DFT results

compound	symmetry	case	method	remark	maximum zone-center phonon frequency (no LO-TO splitting) [cm⁻¹]
CF4 phase II	-	at 4 gigapascals	BEEF-vdW	without LO-TO splitting	1246
SrCoGa	#129	-	MACE-MPA-0 (machine-learned potential)	without LO-TO splitting	236
cristobalite-type PNO	#24	+0.8% strain applied along the [100] axis	r²SCAN+D4	without LO-TO splitting	1281
Ag3Ga	Pm-3m	-	DFT-PBEsol	without LO-TO splitting	171